DFT results

HSE06 on r2SCAN geometries gives an O atom (bonded to 1 Ga and 2 Zn; 3.16 Å from the defect) at interstitial H (charge -1; as a hydroxyl; nearest metals Ga at 2.6 Å, Zn at 2.6 Å, Zn at 2.7 Å, In at 3.0 Å and Ga at 3.2 Å) in amorphous InGaZnO4 (remark: such values missed their lab check; a learned potential made the glass; it may ionize in a larger cell; metals trap two of the electrons, and in HSE06 such forms are almost never as stable as charge +1; includes a lasting rearrangement of the glass) a nuclear quadrupole coupling constant C_Q of ¹⁷O of 4.73 MHz.